Q: What does PBEsol on HSE06 geometries give for the In vacancy next to H in an interstitial position in IGZO (P2/m, monoclinic) (Ga and Zn ordered in rows, charge -1, spin 1/2, on the In site with 6 O at a mean 2.19 Å, about Cs symmetry, nucleus: In with 6 O at 2.10 to 2.27 Å, 2.23 Å from the atom with the most spin, mean of 2 alike) (remark: the isotropic part lacks core polarization)?
A: The ¹¹⁵In isotropic hyperfine constant is -84.1 MHz and the ¹¹⁵In anisotropic HF coupling A_aniso (A∥ = A_iso + 2A_aniso) is -1.57 MHz.

Task: estimate the r²SCAN on r²SCAN+rVV10 geometries result for a V atom (bonded to O and 3 Cl, and to O of the surface) of intact adsorbed VOCl3 on SiO2(101) (α-cristobalite, single SiOH: 4.9 nm⁻²) (coverage 0.61 per nm²) (remark: less sure, as electrons probably drifted into a level that the hole pulls down).
Answer: final-state Bader charge of V, including the core-hole charge 1.72 e and adsorbate's uptake of Bader electrons in response to core ionisation (overstates the charge transfer) 0.20

Q: What does DD-PBE0 on HSE06 geometries give for a C substitutional on Al next to the O vacancy in corundum (alumina) (charge 0, spin 1/2, about C1 symmetry, nucleus: Al with 6 O at 1.81 to 2.03 Å, 2.4 Å from the atom with the most spin) (remark: this charge is never the stable one)?
A: The quadrupole coupling constant C_Q(²⁷Al) is -3.57 MHz and the integrated spin magnetization in the atom's Voronoi volume is 0.004 electrons.

Q: What does rev-vdW-DF2//r²SCAN+rVV10 give for the reaction Si-H* + SiMe3(NHSiMe3) → Si-SiMe3* + SiMe3(NH2) (ligand exchange on a hydrogen-ended surface) on hydrogen-passivated Si(100)-2×1 surface with one H bonded to each dimer Si atom (1.18 nm² cell) (remark: not checked against measurements)?
A: The activation energy from the adsorbed state is 1.46 eV, the ΔE‡ relative to separated reactants is 0.94 eV, the E(TS) − E(adsorbed products) is 1.16 eV and the overall barrier for reaction and desorption, taken as the largest uphill energy difference from any earlier to any later state is 1.46 eV.